First-principles data

formula & theory & zero-point correction to the barrier to pass through the sheet from where it lands (from above) [eV] \\
\hline
atomic hydrogen (one atom) on freestanding 1L 1H-MoS2 with one vacancy in the top S sublayer & r²SCAN+rVV10 & 0.01 \\